DFT results

* CoPdGeSi (P4mm), (110) surface, 9.3 Å film: DFT-PBE surface energy 0.85 J/m²
* Al2InSc4N7 (R3m): PET-OMAD-S (machine-learned potential) formation energy -1.49 eV per atom
* TiAgGe, (10-10)-oriented slab, ≈12-Å-thick layer with the outermost Ag substituted by Zn, indices in the ordered crystal's lattice basis: DFT-r2SCAN density of states within about 0.2 eV of the Fermi level 0.497 states/eV per atom, spin polarisation near the Fermi level 43.94 %, largest spin moment on one atom 0.674 μB
* PbPTe3 (R-3): r2SCAN+rVV10 formation energy -0.12 eV per atom
* In5P3Bi2 (100) surface (I-4m2), thickness t = 4.4 Å: DFT-r2SCAN ionization energy 4.48 eV
* BiYI6 (R3): DFT (LDA) bulk modulus 13 GPa
* TiSiCO6 (P2): DFT-PBEsol mean distance from Si to its 4 nearest neighbours 1.624 Å, mean distance from C to its 4 nearest neighbours 1.379 Å
* Nb2CS2 (R-3m), sheet, 1 layer: optB88-vdW (remark: doubtful: it includes the strain energy of another functional's geometry) formation energy -1.06 eV per atom
* Ga8Se5TeS2, 2D form: DFT-r2SCAN (remark: doubtful) ionization energy 5.76 eV
* TaTiHf4Nb2Si8 (Cmmm): DFT-PBE volume 16.6 Å³ per atom
* ZnMg2 (10-10) surface (P-62m), thickness t = 18.5 Å: DFT-PBE work function 3.54 eV
* Ge (P-3m1), neutral vacancy, 36-atom supercell, referenced to the pure elements: DFT-PBEsol (remark: doubtful) formation energy 2.15 eV; vs experimental value: Ge (diamond cubic, Fd-3m): vacancy formation energy = 2 eV (approximate, charged vacancies, quenching)